First-principles data

When a Zn dopant on a Si site in 4H-CSi (4H, charge state +1, S = 3/2, hexagonal Si site, approximately C_3v symmetry) is calculated with DD-PBE0 on HSE06 geometries (remark: such values missed their lab check; not corrected for spin contamination; values under 150 MHz may be the supercell's), the electron spin dipole-dipole part of the fine-structure parameter D is 84 MHz and the magnitude of the zero-field splitting parameter E (spin-spin contribution only) is 0.00 MHz.